(-111) surface of monoclinic HfO2, hydroxylated with 2.3 terminal and 2.3 bridging OH groups per nm², after exchange of OH for Br at 0.8 per nm², recoil ejection of Br from the surface, outermost Br atom with 3 Br-Hf bonds to the surface, 5.641 eV recoil along the outward surface normal, 1.31 nm² cell, 0 K, single trajectory
functional: r²SCAN molecular dynamics
Br rise (t = 14.8 fs): 0.54 Å
Br rise (t = 29.8 fs): 1.05 Å
Br rise (t = 44.8 fs): 1.53 Å
Br rise (t = 61.3 fs): 2.02 Å
Br rise (t = 79.3 fs): 2.53 Å